Simulation summary

- tetragonal Ba5PtAuAl18 intermetallic [P4/nmm]: r2SCAN mass per unit volume 4.49 g cm⁻³, energy above the lowest-energy combination of other phases 22 meV atom⁻¹, cohesion energy 3.76 eV atom⁻¹, N(EF) 0.33 per eV per atom
- LiSr3AlAs2Se2 [P2/m]: r2SCAN bulk modulus 48 GPa
- trigonal platinum rhodium selenide (Pt3Rh6Se16) [P3m1]: r²SCAN+rVV10 total magnetic moment per atom 0.00 μB per atom
- orthorhombic Ag2 Ba1 S4 Si1 [I222]: r²SCAN+rVV10 total magnetic moment per atom 0.00 μB per atom
- K2Sn2W3O12 [I213]: r2SCAN volume per atom 20.0 A^3/atom
- hexagonal lithium aluminum fluoride (Li5AlF8) [P63mc]: r2SCAN bulk modulus 66 GPa
- La6Th2O8Te5 [I4/mmm]: r2SCAN mass per unit volume 7.29 g cm⁻³, energy above the lowest-energy combination of other phases 35 meV atom⁻¹, cohesion energy 6.50 eV atom⁻¹
- orthorhombic In12 Mg2 P1 Sn10 Te23 [Imm2], (010) surface plane: r2SCAN r²SCAN adsorption energy E_ads of molecularly adsorbed H2O -0.36 eV
- hexagonal IrCu3 intermetallic [P63/mcm]: r2SCAN bulk modulus 199 GPa
- tetragonal Cl1 P1 S1 Se1 Zn4 [I-4], (101) surface plane: r2SCAN E_surf 0.55 J/m²
- triclinic F1 Mg16 N23 Sb8 [P1], (101) surface plane: r2SCAN (remark: may be polar) E_surf 1.46 J/m²
- trigonal Al2 Sb1 Te1 [P-3m1]: r²SCAN+rVV10 calculated band gap Eg 0.79 eV